Relaxed structures from a DFT study of these cases:
- N on O's site with added H near the interface of amorphous HfO2 on amorphous InGa3Zn2O8
- N on O's site near the interface of amorphous HfO2 on amorphous InGa3Zn2O8

They can include metastable forms and reference structures, such as a clean host or a free molecule. Learned potentials proposed many of the starting structures, and made any amorphous part.

A periodic cell (Ga30HHf40In10NO159Zn20, charge +5, net moment 1 μB), relaxed in HSE06:
261
Lattice="11 0 0 0 11 0 0 0 25.96" pbc="T T T"
O 6.366 8.258 0.013
Ga 0.863 4.89 0.192
O 0.581 1.354 0.482
Ga 1.831 9.278 0.59
O 4.533 5.675 0.701
O 0.662 7.88 0.747
O 4.441 10.893 0.655
Zn 4.834 1.829 0.932
O 3.489 8.407 0.927
O 10.243 5.795 0.953
In 9.687 2.369 1.079
O 7.66 9.9 1.379
O 1.835 5.524 1.68
O 7.239 5.789 1.674
Zn 7.273 0.792 1.789
Zn 7.122 7.877 1.824
In 9.748 9.794 1.922
O 0.971 10.275 1.925
O 3.19 1.91 2.067
Zn 5.738 4.527 2.054
Ga 4.573 9.717 2.125
Ga 1.409 1.251 2.186
O 6.202 2.569 2.152
Zn 2.691 3.786 2.338
Ga 0.473 6.751 2.3
O 9.127 7.755 2.337
O 9.331 0.82 2.513
O 8.886 3.604 2.536
Ga 8.932 5.462 2.541
In 3.456 6.756 2.454
O 0.833 3.073 2.595
O 5.284 8.015 2.845
O 5.798 -0.001 3.061
O 1.676 7.816 3.204
O 4.144 4.751 3.299
O 3.336 10.147 3.413
Zn 4.099 1.002 3.637
Zn 7.531 2.817 3.64
O 10.605 5.701 3.57
Ga 1.514 9.636 3.693
O 1.152 0.658 4.043
Ga 0.366 4.086 4.079
O 10.268 9.588 4.087
O 8.147 5.979 4.249
In 10.065 0.756 4.527
In 9.055 7.853 4.487
Ga 6.745 10.548 4.545
O 3.624 6.867 4.714
Ga 5.509 7.753 4.709
O 7.119 8.781 4.72
O 8.015 0.862 5.014
O 10.325 2.884 5.04
O 6.599 3.514 5.115
Ga 3.645 4.998 5.105
O 3.674 1.935 5.209
O 1.821 4.623 5.165
Ga 7.266 5.125 5.577
O 1.696 9.35 5.569
O 5.877 6.292 5.756
In 1.97 1.033 5.949
Ga 2.792 7.968 5.929
O 5.873 0.104 6.072
Zn 5.086 2.765 6.166
O 4.577 8.577 6.329
O 9.816 7.696 6.417
Zn 10.984 9.225 6.486
O 10.779 0.216 6.55
Ga 7.465 0.958 6.829
Ga 10.494 3.112 6.838
O 4.074 4.428 6.87
Zn 1.644 5.151 7.106
O 1.182 2.469 7.247
O 8.11 5.088 7.242
Ga 4.72 10.22 7.155
O 10.76 4.839 7.344
O 2.088 7.107 7.378
O 3.047 10.954 7.425
Ga 9.567 6.24 7.488
Zn 5.521 7.098 7.453
O 9.112 2.127 7.616
O 6.336 2.219 7.59
O 8.261 10.59 7.893
Ga 9.93 0.387 8.226
O 7.096 7.534 8.446
In 7.741 3.501 8.596
O 0.338 9.695 8.599
O 5.701 10.254 8.717
Ga 4.258 4.503 8.816
Ga 2.142 10.173 8.847
Zn 1.935 2.261 8.915
O 4.475 6.443 9.006
Ga 7.392 9.255 8.957
Zn 5.526 1.34 9.211
O 3.871 2.691 9.23
O 2.313 5.18 9.186
O 10.002 6.797 9.21
Ga 2.663 7.149 9.165
O 3.402 8.935 9.328
O 6.106 4.477 9.677
Ga 10.645 8.466 9.831
O 2.11 0.573 10.013
O 9.958 0.823 10.046
O 7.229 1.883 10.051
In 6.277 6.564 10.245
O 8.93 9.158 10.238
O 8.855 4.095 10.423
O 1.278 7.703 10.473
Ga 4.736 9.736 10.492
O 0.963 2.843 10.574
Ga 9.481 5.818 10.683
O 6.329 8.762 10.724
Ga 1.632 4.519 10.759
O 4.903 0.511 10.893
Ga 8.36 0.783 10.976
Zn 0.565 0.487 11.137
In 3.445 1.885 11.234
Zn 7.115 3.436 11.291
O 8.073 6.727 11.404
O 3.341 4.068 11.488
O 0.08 5.235 11.532
Ga 7.892 8.712 11.81
In 10.245 3.067 11.909
O 0.442 9.737 11.995
O 5.145 6.46 12.069
O 3.806 9.082 12.094
H 4.23 8.222 12.254
O 7.915 10.582 12.307
O 8.456 2.043 12.398
Ga 1.306 8.14 12.373
Ga 3.785 5.382 12.624
O 0.192 1.435 12.915
O 2.301 6.549 12.949
O 3.003 0.993 13.04
N 6.414 3.678 13.13
O 10.732 7.396 13.156
O 1.454 3.839 13.38
O 9.698 4.239 13.627
Zn 6.226 6.91 13.587
O 7.612 8.226 13.601
Zn 10.854 10.542 13.594
Hf 0.293 5.503 13.686
Zn 3.403 10.182 13.675
O 6.065 2.627 13.85
Hf 7.848 0.813 14.021
O 6.798 4.652 13.977
Hf 1.75 2.078 14.146
O 1.985 8.733 14.334
Zn 9.227 7.714 14.382
O 4.067 5.239 14.451
O 9.365 10.796 14.808
O 4.984 7.752 14.911
Hf 3.022 7.07 14.966
O 6.423 0.014 15.19
O 1.012 0.167 15.193
O 8.742 2.251 15.291
O 9.741 6.07 15.276
O 3.524 2.449 15.434
Hf 8.658 4.291 15.383
O 1.403 5.812 15.409
O 4 10.251 15.514
Hf 5.205 3.985 15.594
O 0.806 2.59 15.944
Hf 5.868 9.157 16.099
Hf 10.306 1.165 16.183
O 6.912 5.135 16.343
Hf 4.796 0.9 16.361
Hf 1.331 9.526 16.397
O 7.606 8.209 16.494
O 6.017 2.501 16.749
O 10.765 8.066 16.671
O 2.577 7.83 16.759
Hf 0.071 6.027 16.921
O 9.854 4.343 17.016
Hf 2.361 3.133 17.209
O 4.162 4.322 17.24
O 10.631 10.48 17.355
O 5.26 7.873 17.711
O 5.543 10.6 17.735
Hf 9.137 8.823 17.782
Hf 6.695 6.457 17.852
O 2.446 10.189 17.89
O 3.779 1.787 17.959
O 9.738 1.827 17.976
O 1.478 4.771 17.979
O 8.159 10.487 18.294
O 1.388 2.108 18.621
Hf 3.401 8.252 18.617
O 8.34 7.096 18.73
Hf 5.367 3.215 18.758
Hf 10.463 3.552 18.917
O 10.689 5.96 18.941
O 6.018 5.112 19.107
O 1.51 7.825 19.243
Hf 9.883 0.298 19.367
Hf 2.757 0.626 19.433
Hf 6.544 0.159 19.587
O 3.607 6.44 19.573
O 10.011 9.064 19.593
O 6.951 2.295 19.652
O 8.842 4.388 19.823
Hf 1.603 5.833 19.944
O 4.737 1.035 20.13
O 3.491 9.608 20.127
O 0.82 10.933 20.174
O 4.253 3.55 20.365
O 10.021 2.089 20.452
O 0.7 4.037 20.5
Hf 9.384 6.29 20.474
O 8.317 0.175 20.695
Hf 0.772 8.972 20.758
O 6.238 9.736 21.003
O 2.444 1.706 21.21
Hf 4.573 5.397 21.207
Hf 7.783 3.344 21.331
O 0.232 6.869 21.335
O 8.205 7.622 21.423
Hf 0.611 2.284 21.648
O 2.556 5.693 21.742
O 6.548 4.919 21.76
Hf 4.413 9.114 21.942
Hf 4.299 2.067 22.041
O 5.279 7.207 21.97
Hf 8.178 9.6 21.988
O 2.288 8.51 22.145
O 10.309 9.557 22.11
O 8.955 5.236 22.225
O 6.319 2.217 22.438
O 4.278 0.021 22.58
O 4.201 4.032 22.865
Hf 7.179 6.598 22.897
O 8.766 2.724 22.998
O 0.52 3.458 23.237
Hf 1.639 6.829 23.151
O 0.476 0.934 23.314
O 7.219 8.627 23.545
O 8.704 10.707 23.671
Hf 9.657 4.348 23.951
O 0.326 8.229 24.038
Hf 10.714 10.188 23.963
O 3.204 1.747 24.11
O 4.287 8.928 24.057
Hf 7.163 2.117 24.394
O 5.822 5.916 24.428
O 3.132 6.357 24.396
O 0.314 5.79 24.501
O 8.613 6.349 24.515
O 6.101 0.276 24.642
Hf 3.941 10.873 24.611
Hf 1.3 2.193 24.761
Hf 4.16 4.445 24.806
O 1.915 10.312 25.038
O 8.06 3.827 25.116
Hf 7.481 9.918 25.242
O 5.457 2.97 25.346
Hf 10.174 7.331 25.444
Hf 4.665 7.43 25.381
O 10.693 3.491 25.595
O 2.355 3.834 25.571
O 9.609 9.346 25.639
Zn 7.25 5.443 25.767
O 8.187 1.203 25.941

A periodic cell (Ga30HHf40In10NO159Zn20, charge +5, net moment 1 μB), relaxed in HSE06:
261
Lattice="11 0 0 0 11 0 0 0 25.96" pbc="T T T"
O 6.366 8.234 0.005
Ga 0.853 4.881 0.208
O 0.582 1.353 0.488
Ga 1.823 9.255 0.585
O 4.529 5.656 0.692
O 0.663 7.851 0.745
O 4.444 10.886 0.663
Zn 4.826 1.827 0.93
O 3.484 8.392 0.922
O 10.23 5.774 0.973
In 9.674 2.357 1.07
O 7.644 9.885 1.379
O 1.829 5.519 1.695
O 7.248 5.769 1.67
Zn 7.257 0.776 1.776
Zn 7.128 7.853 1.808
In 9.744 9.789 1.916
O 0.959 10.26 1.91
O 3.197 1.908 2.084
O 6.202 2.553 2.138
Zn 5.746 4.514 2.054
Ga 4.593 9.702 2.115
Ga 1.409 1.259 2.188
Ga 0.455 6.739 2.312
O 9.142 7.758 2.322
Zn 2.701 3.789 2.361
In 3.444 6.755 2.444
O 9.329 0.801 2.499
Ga 8.932 5.41 2.543
O 0.841 3.078 2.598
O 8.874 3.561 2.554
O 5.296 8 2.825
O 5.802 10.987 3.072
O 1.653 7.809 3.213
O 4.165 4.765 3.297
O 3.347 10.115 3.393
Zn 4.084 0.972 3.644
Zn 7.513 2.752 3.647
O 10.597 5.679 3.586
Ga 1.527 9.637 3.662
O 1.163 0.641 4.025
Ga 0.401 4.082 4.099
O 10.257 9.578 4.113
O 8.129 5.959 4.234
In 10.075 0.765 4.498
In 9.042 7.832 4.462
Ga 6.758 10.536 4.547
O 3.618 6.901 4.695
Ga 5.503 7.745 4.689
O 7.116 8.761 4.721
O 8.019 0.874 4.996
O 10.37 2.856 5.04
O 6.536 3.484 5.08
O 1.881 4.62 5.147
Ga 3.707 5.037 5.109
O 3.675 1.8 5.274
Ga 7.232 5.079 5.536
O 1.731 9.4 5.55
O 5.823 6.236 5.708
Ga 2.805 8.001 5.926
In 1.963 0.901 5.992
O 5.92 0.074 6.092
Zn 5.06 2.717 6.177
O 4.597 8.57 6.333
O 9.842 7.662 6.376
Zn 10.969 9.233 6.365
O 10.772 0.21 6.512
Ga 7.503 0.952 6.832
Ga 10.556 3.031 6.842
O 4.063 4.399 6.877
Zn 1.709 5.121 7.097
O 10.818 4.783 7.249
O 8.115 5.028 7.174
Ga 4.753 10.213 7.167
O 1.218 2.372 7.3
Ga 9.592 6.142 7.353
O 2.114 7.123 7.367
Zn 5.537 7.069 7.416
O 3.071 10.866 7.5
O 9.136 2.095 7.617
O 6.349 2.201 7.587
O 8.29 10.57 7.882
Ga 9.978 0.345 8.224
O 7.092 7.519 8.408
O 0.399 9.691 8.518
In 7.764 3.48 8.587
O 5.707 10.243 8.741
Ga 4.291 4.487 8.815
Ga 7.411 9.233 8.934
Zn 1.967 2.221 8.99
O 4.494 6.426 8.966
Ga 2.189 10.151 8.969
O 9.969 6.664 9.08
Ga 2.704 7.124 9.142
Zn 5.555 1.335 9.226
O 2.315 5.176 9.172
O 3.905 2.696 9.306
Ga 10.608 8.345 9.516
O 6.132 4.466 9.633
O 3.403 8.899 9.575
O 10.049 0.755 10.042
O 7.293 1.848 10.025
O 2.176 0.587 10.09
O 9.019 9.079 10.116
In 6.306 6.543 10.22
O 1.172 7.668 10.325
O 8.868 4.049 10.43
O 0.874 2.861 10.574
Ga 9.486 5.775 10.626
Ga 4.853 9.758 10.558
Ga 1.584 4.518 10.735
O 6.446 8.775 10.702
O 4.995 0.537 10.951
Ga 8.45 0.783 10.953
Zn 0.625 0.501 11.224
Zn 7.162 3.375 11.309
O 8.117 6.716 11.344
In 3.595 1.957 11.358
O 3.25 4.128 11.522
O 0.078 5.317 11.52
Ga 8.067 8.639 11.745
In 10.256 3.058 11.986
O 5.106 6.463 11.967
H 3.679 8.366 12.132
Ga 1.049 8.021 12.167
O 0.902 9.816 12.174
O 8.198 10.502 12.241
O 4.203 9.148 12.34
O 8.447 2.001 12.424
Ga 3.73 5.477 12.604
O 2.276 6.755 12.91
O 0.148 1.401 13.012
N 6.244 3.619 13.007
O 2.936 1.055 13.073
O 10.544 7.468 13.095
Zn 5.724 7.715 13.254
O 5.201 2.964 13.446
O 1.306 3.905 13.39
O 7.491 8.35 13.501
O 9.608 4.277 13.605
Hf 0.139 5.602 13.681
Zn 3.244 10.243 13.723
Zn 0.098 10.42 13.754
Hf 8.075 0.617 14.011
O 6.79 4.268 14.044
Hf 1.703 2.167 14.178
O 3.96 5.388 14.431
O 1.934 8.87 14.588
Zn 8.783 7.69 14.659
O 9.527 10.646 14.892
Hf 2.927 7.161 15.012
O 4.875 7.878 14.995
O 6.544 0.072 15.152
O 8.81 2.166 15.249
O 9.628 6.082 15.268
O 1.096 0.254 15.352
Hf 8.57 4.228 15.352
O 1.286 5.905 15.368
O 3.468 2.519 15.461
Hf 5.104 4.086 15.477
O 4.116 10.383 15.476
O 0.775 2.684 15.979
Hf 5.838 9.273 16.121
Hf 10.36 1.183 16.236
O 6.865 5.228 16.235
Hf 4.849 1.025 16.331
O 7.655 8.274 16.391
Hf 1.314 9.527 16.519
O 6.052 2.636 16.607
O 10.747 8.058 16.755
Hf 10.987 6.017 16.919
O 2.56 7.798 16.861
O 9.757 4.349 17.023
Hf 2.369 3.16 17.233
O 4.134 4.388 17.22
O 10.64 10.498 17.445
O 5.308 7.975 17.74
O 5.588 10.716 17.707
Hf 6.71 6.518 17.761
Hf 9.145 8.859 17.816
O 2.527 10.187 17.933
O 3.851 1.843 17.969
O 9.74 1.84 18.008
O 1.423 4.783 17.962
O 8.151 10.51 18.328
O 1.421 2.086 18.619
Hf 5.409 3.348 18.672
O 8.351 7.12 18.678
Hf 3.425 8.231 18.669
Hf 10.433 3.577 18.92
O 6.08 5.19 19.035
O 10.668 5.966 18.953
O 1.51 7.845 19.288
Hf 9.879 0.315 19.41
Hf 2.781 0.645 19.436
Hf 6.534 0.201 19.602
O 6.918 2.317 19.617
O 3.6 6.407 19.584
O 9.995 9.08 19.638
O 8.824 4.402 19.831
Hf 1.578 5.844 19.945
O 4.71 0.977 20.19
O 3.484 9.584 20.176
O 0.827 10.952 20.205
O 4.333 3.563 20.325
O 10.008 2.115 20.47
O 0.697 4.039 20.489
Hf 9.364 6.308 20.475
O 8.299 0.213 20.727
Hf 0.783 8.99 20.791
O 6.238 9.746 21.018
O 2.449 1.748 21.212
Hf 4.539 5.386 21.246
Hf 7.77 3.341 21.328
O 0.211 6.872 21.348
O 8.173 7.629 21.407
Hf 0.611 2.295 21.652
O 6.535 4.916 21.749
O 2.525 5.686 21.75
Hf 4.306 2.046 22.031
O 5.265 7.2 21.979
Hf 4.427 9.119 21.96
Hf 8.169 9.606 21.987
O 10.301 9.566 22.126
O 8.939 5.25 22.23
O 2.273 8.509 22.187
O 6.323 2.208 22.432
O 4.267 0.023 22.608
O 4.179 4.015 22.859
Hf 7.171 6.593 22.892
O 8.755 2.732 22.999
O 0.512 3.466 23.24
Hf 1.616 6.825 23.162
O 0.469 0.936 23.319
O 7.216 8.622 23.543
O 8.693 10.708 23.68
Hf 9.646 4.35 23.956
O 0.296 8.221 24.048
Hf 10.704 10.188 23.976
O 3.195 1.746 24.141
O 4.287 8.925 24.073
Hf 7.163 2.106 24.392
O 5.813 5.898 24.417
O 3.125 6.345 24.392
O 0.299 5.785 24.521
O 8.6 6.34 24.521
O 6.095 0.271 24.648
Hf 3.925 10.869 24.627
Hf 1.29 2.194 24.764
Hf 4.146 4.428 24.809
O 1.903 10.296 25.038
O 8.06 3.812 25.129
Hf 7.469 9.908 25.241
O 5.455 2.963 25.34
Hf 4.66 7.413 25.374
Hf 10.156 7.323 25.46
O 10.682 3.485 25.598
O 2.343 3.834 25.581
O 9.6 9.343 25.65
Zn 7.234 5.428 25.761
O 8.183 1.19 25.94

A periodic cell (Ga30HHf40In10NO159Zn20, charge +4), relaxed in HSE06:
261
Lattice="11 0 0 0 11 0 0 0 25.96" pbc="T T T"
O 6.372 8.266 0.006
Ga 0.877 4.875 0.176
O 0.609 1.352 0.477
Ga 1.842 9.287 0.586
O 4.427 10.906 0.646
O 4.541 5.683 0.692
O 0.665 7.893 0.737
Zn 4.829 1.834 0.947
O 10.257 5.794 0.941
O 3.5 8.416 0.917
In 9.71 2.384 1.09
O 7.677 9.912 1.363
O 1.843 5.516 1.669
O 7.254 5.801 1.664
Zn 7.289 0.808 1.766
Zn 7.132 7.891 1.816
In 9.768 9.798 1.91
O 0.996 10.282 1.936
Zn 5.752 4.54 2.034
O 3.203 1.927 2.11
O 6.213 2.583 2.145
Ga 4.582 9.734 2.118
Ga 1.426 1.248 2.19
Ga 0.478 6.751 2.281
O 9.133 7.767 2.337
Zn 2.694 3.8 2.382
In 3.459 6.774 2.444
O 9.357 0.824 2.495
Ga 8.93 5.465 2.549
O 0.814 3.066 2.563
O 8.874 3.605 2.556
O 5.295 8.029 2.838
O 5.808 0.018 3.051
O 1.682 7.822 3.173
O 4.177 4.795 3.283
O 3.357 10.146 3.424
O 10.604 5.707 3.553
Zn 4.095 0.999 3.685
Zn 7.503 2.814 3.667
Ga 1.539 9.633 3.713
Ga 0.368 4.093 4.047
O 1.186 0.666 4.063
O 10.269 9.615 4.079
O 8.149 5.999 4.253
In 10.088 0.781 4.511
In 9.059 7.879 4.482
Ga 6.764 10.576 4.535
O 3.614 6.916 4.725
Ga 5.498 7.777 4.706
O 7.117 8.803 4.722
O 8.022 0.925 4.977
O 10.358 2.902 5.044
O 1.871 4.621 5.047
O 6.555 3.547 5.133
Ga 3.699 5.055 5.087
O 3.675 1.936 5.26
Ga 7.279 5.141 5.588
O 1.696 9.303 5.581
O 5.847 6.277 5.733
In 1.954 1.079 6.012
Ga 2.809 7.96 6.022
O 5.896 0.152 6.051
Zn 5.029 2.835 6.24
O 4.597 8.61 6.329
O 9.84 7.729 6.393
O 10.812 0.273 6.534
Zn 10.995 9.266 6.507
Ga 7.475 1.041 6.806
Ga 10.501 3.176 6.84
O 3.908 4.499 6.915
Zn 1.758 5.113 7.005
Ga 4.749 10.268 7.135
O 8.178 5.089 7.224
O 1.179 2.526 7.311
O 10.861 4.903 7.289
Zn 5.567 7.139 7.431
O 3.057 10.927 7.424
Ga 9.624 6.271 7.467
O 2.145 7.05 7.47
O 9.111 2.192 7.599
O 6.332 2.271 7.597
O 8.29 10.662 7.836
Ga 9.953 0.459 8.209
O 7.183 7.581 8.358
In 7.734 3.55 8.648
O 0.368 9.74 8.563
O 5.73 10.279 8.69
Ga 7.439 9.302 8.889
Ga 2.168 10.215 8.888
Zn 1.874 2.502 9.034
Ga 4.252 4.596 8.965
O 4.551 6.538 8.96
Zn 5.519 1.44 9.241
O 3.874 2.758 9.241
O 10.05 6.839 9.171
Ga 2.685 7.144 9.297
O 3.387 8.966 9.479
O 6.11 4.531 9.683
O 2.514 5.293 9.695
Ga 10.656 8.524 9.798
O 2.053 0.645 9.995
O 10.001 0.934 10.014
O 7.236 1.954 10.073
O 8.962 9.264 10.149
In 6.376 6.599 10.191
O 8.879 4.138 10.427
O 1.23 7.805 10.525
Ga 4.834 9.76 10.462
Ga 9.55 5.86 10.655
O 6.405 8.78 10.663
O 1.154 2.994 10.755
O 4.908 0.526 10.873
Ga 8.406 0.856 10.951
Zn 0.561 0.473 11.168
In 3.414 1.848 11.244
O 8.167 6.828 11.323
Ga 1.866 4.639 11.356
Zn 7.243 3.441 11.466
O 0.036 5.292 11.605
Ga 7.998 8.767 11.743
O 3.548 3.863 11.815
In 10.314 3.136 11.913
O 5.228 6.391 11.984
H 3.666 8.291 12.02
O 0.248 9.735 11.986
O 4.169 9.085 12.238
O 7.927 10.653 12.247
O 8.481 2.085 12.412
Ga 1.041 8.103 12.449
Ga 4.667 4.875 12.767
O 0.124 1.433 12.889
O 2.084 6.503 12.908
O 2.888 0.932 13.022
N 6.228 3.694 13.178
O 10.469 7.446 13.246
Zn 5.72 7.773 13.185
O 1.329 3.856 13.324
O 7.484 8.384 13.488
Zn 10.62 10.558 13.563
O 9.644 4.233 13.659
Hf 0.155 5.585 13.726
Zn 3.252 10.154 13.669
O 5.992 2.46 13.846
Hf 7.685 0.881 13.972
Hf 1.679 2.073 14.117
O 6.819 4.489 14.191
O 1.913 8.7 14.203
O 4.139 5.268 14.519
Zn 8.889 7.684 14.514
Hf 2.966 6.972 14.816
O 9.18 10.823 14.816
O 4.831 7.983 14.897
O 0.843 0.161 15.107
O 6.184 10.912 15.067
O 8.638 2.234 15.305
O 9.664 6.08 15.335
O 3.47 2.474 15.405
Hf 8.61 4.263 15.388
O 1.36 5.788 15.409
Hf 5.237 3.892 15.633
O 3.443 10.417 15.594
O 0.763 2.552 15.927
Hf 10.213 1.127 16.147
Hf 5.979 9.083 16.133
Hf 4.677 0.819 16.263
O 7.756 8.253 16.309
Hf 1.434 9.567 16.298
O 6.895 5.03 16.506
O 2.634 7.828 16.657
O 10.839 8.054 16.702
O 5.946 2.375 16.798
Hf 0.048 6.014 16.928
O 9.858 4.314 17.036
Hf 2.325 3.098 17.185
O 4.163 4.217 17.311
O 10.605 10.475 17.339
O 5.488 10.501 17.649
O 5.343 7.781 17.698
Hf 9.203 8.786 17.746
O 3.681 1.682 17.905
O 9.694 1.808 17.969
O 1.471 4.742 17.975
Hf 6.642 6.274 18.011
O 2.361 10.105 17.963
O 8.135 10.422 18.255
Hf 3.403 8.216 18.542
O 1.34 2.088 18.63
O 8.329 7.054 18.678
Hf 5.261 3.024 18.793
Hf 10.458 3.523 18.896
O 10.704 5.948 18.952
O 1.544 7.774 19.241
Hf 9.888 0.279 19.328
O 5.949 4.978 19.275
Hf 2.719 0.574 19.414
Hf 6.56 0.101 19.53
O 3.634 6.408 19.525
O 6.957 2.234 19.643
O 10.018 9.014 19.579
O 8.831 4.383 19.821
Hf 1.63 5.791 19.923
O 4.75 1.064 20.023
O 3.539 9.572 20.088
O 0.793 10.908 20.183
O 10.001 2.062 20.444
O 4.155 3.497 20.394
O 0.696 4.011 20.5
Hf 9.399 6.28 20.464
O 8.319 0.13 20.651
Hf 0.774 8.931 20.726
O 6.242 9.717 20.968
O 2.436 1.63 21.212
Hf 4.611 5.355 21.157
Hf 7.771 3.302 21.297
O 0.25 6.85 21.334
O 8.189 7.605 21.391
Hf 0.608 2.255 21.618
O 2.59 5.688 21.719
O 6.567 4.88 21.803
O 5.294 7.18 21.939
Hf 4.421 9.086 21.906
Hf 4.278 2.061 22.043
Hf 8.182 9.579 21.964
O 2.298 8.502 22.122
O 10.305 9.515 22.094
O 8.983 5.254 22.225
O 6.305 2.187 22.425
O 4.297 10.999 22.547
O 4.216 4.015 22.867
Hf 7.189 6.58 22.886
O 8.754 2.715 22.976
Hf 1.658 6.815 23.122
O 0.514 3.428 23.219
O 0.471 0.914 23.304
O 7.221 8.617 23.528
O 8.709 10.693 23.646
Hf 9.666 4.332 23.924
Hf 10.717 10.167 23.935
O 0.353 8.216 24.025
O 4.295 8.915 24.037
O 3.208 1.726 24.074
Hf 7.159 2.12 24.382
O 5.832 5.92 24.426
O 3.142 6.351 24.389
O 0.329 5.774 24.482
O 8.621 6.357 24.51
O 6.109 0.267 24.64
Hf 3.957 10.858 24.585
Hf 1.304 2.174 24.744
Hf 4.169 4.448 24.797
O 1.93 10.309 25.026
O 8.059 3.835 25.088
Hf 7.495 9.91 25.223
O 5.454 2.962 25.346
Hf 10.196 7.318 25.422
Hf 4.673 7.429 25.37
O 2.363 3.819 25.545
O 10.698 3.482 25.583
O 9.618 9.336 25.618
Zn 7.271 5.452 25.757
O 8.201 1.221 25.926
